Task: estimate the r2SCAN+rVV10 result for CdCs₄Se₄Sr [I222].
Answer: magnetic moment 0.00 μB/atom

Q: What does r2SCAN+rVV10 give for AuTlAs [Cmce]?
A: The magnetic moment is 0.00 μB/atom.

Task: estimate the DFT-r2SCAN result for Al₂BaSi₂ [P4/nmm].
Answer: magnetic moment 0.00 μB/atom

Q: What does r2SCAN+rVV10 give for I₃RbV [P6₃/mmc]?
A: The magnetic moment is 0.00 μB/atom.